DFT results

According to r²SCAN, the barium zinc silicide Ba₃ZnSi₂ in P2₁/c has a bulk modulus K of 26 GPa.